Calculated properties

Task: estimate the DFT (r2SCAN) result for cubic AlAu [P213, no. 198].
Answer: top of the filled d band -4.68 eV